Calculated properties

| Formula | Symmetry | System | Functional | Remark | Result |
|---|---|---|---|---|---|
| monoclinic hafnium oxide | P2_1/c, no. 14 | substitutional Cu on the Hf site (Cu_Hf) | r²SCAN with HSE06 band edges | less sure for a partly filled d or f shell; a charge may not be stable; the carriers may be the host's own; the host's gap may be too narrow; this method missed its lab check | (3+/2+) CTL above the VBM 0.08 eV; (3+/2+) CTL below the CBM 5.60 eV |
| gas-phase dissociative ionization e⁻ + TiMe → Ti + CH3⁺ + 2 e⁻ | - | - | B2GP-PLYP-D3(BJ)//ωB97X-D3(BJ) | not checked against measurements; a ground state's spin is unsure | reaction threshold energy from thermochemistry at 0 K 11.77 eV |
| random bcc W0.75Ta0.25 at a shear displacement of b/2 on the (110) plane (b = 1/2[1-11]) | - | segregation not included | r2SCAN meta-GGA | not checked against measurements | generalized stacking fault energy per unit area 1848 mJ/m² |
| the gas-phase dissociation Sn(tBu)(NMe2)⁺ → Sn(NMe2)⁺ + tBu | - | - | ωB97M-V//ωB97X-D3(BJ) | not checked against measurements | energy change on dissociation at 0 K 1.22 eV |
| N loss from TiNCl3* to give TiCl3* and N* on N/Ti-terminated TiN(100) | - | - | RPBE//rev-vdW-DF2 | - | barrier height from the adsorbed reactant to the transition state 2.60 eV |
| the gas-phase oxidative addition Rh(CH2CHCH2)(CO)2 + CH3CH2I → Rh(CH2CHCH2)(C2H5)I(CO)2 | - | - | ωB97X-D3(BJ) | - | interatomic distance of the former C–I bond in the product 3.29 Å; BO_Mayer(C–I) of the broken bond in the product 0.02; newly formed Rh–C bond distance in the product 2.12 Å; Mayer bond order (MBO) of the newly formed Rh–C bond in the product 0.85; newly formed Rh–I bond distance in the product 2.66 Å; Mayer bond order (MBO) of the newly formed Rh–I bond in the product 0.87 |
| β-phase ZrF4(100) | - | ligand transfer F* + AlCl(CH3)2 → Cl* + AlF(CH3)2, which hands Cl to a top Zr atom (originally bonded to 6 F; already with 1 Cl in place of as many F), surface unit cell of 1.54 nm² | transition-state theory on HSE06-D3(BJ)//r²SCAN+rVV10 | r2SCAN+rVV10 missed its lab check on barriers; a higher saddle may lie on the way; a lower path may exist; the products lie above the transition state | log10 of the unimolecular rate constant in s⁻¹ at 150 °C, adsorbed state to transition state 4.7; log10 of the unimolecular rate constant in s⁻¹ at 250 °C, adsorbed state to transition state 6.1; log10 of the unimolecular rate constant in s⁻¹ at 350 °C, adsorbed state to transition state 7.1 |
| a-SiN:H with 20 at.% H (Si44N62H26 model) | - | reaction Si-N + H2O → Si-OH + H-N of one molecule with one Si-N bond, representative scissile bond of 1.8 Å, attacked Si center 4-fold coordinated by N, departing N 3-fold by Si, angled 113° and 140° from that bond | rev-vdW-DF2 on r²SCAN+rVV10 geometries | barely checked against measurements; the glass is a bond-switching model; probably about 0.2 eV too low, to judge by coupled cluster on molecules; the attacked bond doesn't fully break; includes a lasting rearrangement of the glass | barrier height ΔE‡ relative to the infinitely separated molecule and glass 1.97 eV |
| P at the Σ5 (001) twist grain boundary in fcc Rh | - | one solute atom per 0.72 nm² | r2SCAN meta-GGA | this method missed its lab check | solute binding energy at the most stable site relative to a substitutional site in bulk Rh, negative if bound -1.27 eV |
| Sb-substituted Si3Ge (P-4m2, 12.5% of the Ge sublattice, dopant concentration 1.5×10²¹ cm⁻³) | - | atomically ordered alloy, neutral dopants on a regular lattice, r2SCAN cell of the dopant-free crystal, SOC off | TASK on r²SCAN geometries | not checked against measurements; the sampled k-points may miss some valleys | penetration of the Fermi level into the conduction band of the impurity-free host with as many electrons in a uniform positive background 0.622 eV |
| Ge(001)-(2×1), bare except at the reaction site | - | reaction Cl* + H* → HCl(g) (recombinative desorption) at neighbouring atoms of two dimers in one row (Ge-Cl and Sn-H), surface cell area 2.56 nm² | r²SCAN+rVV10 | - | ZPE contribution to the activation energy -0.08 eV; change in the reaction energy on including ZPE, with the products fully separated -0.03 eV |
| the gas-phase reaction Rh(hfac)(C2H4)2 + H2 → RhH(C2H4)2 + Hhfac | - | hfac: hexafluoroacetylacetonato | ωB97M(2)//PBE0-D3(BJ) | not checked against measurements; the saddle lies below the separated products; oxidative addition wasn't searched | Δ‡H (one step, 298 K, from separated reactants) 120.2 kJ/mol |